At the r2SCAN level, Y$_2$SbTe in R3m, no. 160 shows a unit-cell edge length a of 4.291 angstrom, a unit cell dimension c of 22.61 angstrom, a mass per unit volume of 5.900 g/cm³ and a nearest-neighbor distance averaged over all atoms of 3.063 angstrom.
According to SevenNet-0 (machine-learned potential), ordered PbSi$_{0.25}$Ge$_{0.75}$ in P3m1, no. 156 (-2.25% equibiaxial strain in (10$\bar{1}$0)) (remark: without LO-TO splitting) has a highest Γ-point phonon frequency of 290 cm^-1.
At the SevenNet-l3i5 (machine-learned potential) level, Ag$_2$InSn in Amm2, no. 38 shows an atomic volume of 22.4 Å^3/atom.
At the PET-OMat-S (machine-learned potential) level, BaFeRhP2 in I-4m2 shows an atomic volume of 19.2 Å^3/atom.
At the PBEsol level, AgAuIn$_4$ in P4/mmm, no. 123 (same cell size and shape as NiAuIn$_4$) shows a phonon-limited in-plane resistivity ρ$_{ab}$ at 300 K of 6.337 μΩ cm, a phonon-limited resistivity along the c axis at 300 K of 6.486 μΩ cm, a λ of 0.355 and an electron mean free path λ (300 K) of 17.45 nm.
According to r2SCAN+D3(BJ), 2H-NbS$_2$ in P6$_3$/mmc, no. 194 has an atomic volume of 19.2 Å^3/atom.
At the r2SCAN level, ordered Sn$_{0.2}$Si$_{0.8}$ in C2/m, no. 12 shows an atomic volume of 22.7 Å^3/atom.
According to r2SCAN, Co$_2$ZrGe$_2$ in I4/mmm, no. 139 has an atomic volume of 14.4 Å^3/atom.
At the PBEsol level, Sr$_4$Mg$_2$BiAsSb$_2$ in Pm, no. 6 shows a mass per unit volume of 4.819 g/cm³, a nearest-neighbor distance averaged over all atoms of 2.964 angstrom, a unit-cell edge length a of 8.405 angstrom, a b of 4.684 angstrom, a unit cell dimension c of 8.461 angstrom and a conventional unit-cell parameter β of 106.6 degrees.
According to r2SCAN, Hg3S2Se in C2/c (on the lattice of Pb3S2Se) (remark: without LO-TO splitting) has a highest Γ-point phonon frequency of 320 cm^-1.
According to PBEsol, NaBiSSe in R3m, no. 160 (remark: without LO-TO splitting) has a highest Γ-point phonon frequency of 223 cm^-1.
At the r2SCAN level, Sc2InGaN4 in P2/m shows a polycrystalline shear modulus in the Voigt-Reuss-Hill approximation of 109.2 GPa, a Young's modulus (Voigt–Reuss–Hill average) of 278.9 GPa, a ν (Hill average) of 0.277, a polycrystalline longitudinal sound velocity of 7.638 km s⁻¹ and an isotropic aggregate V$_S$ of 4.240 km s⁻¹.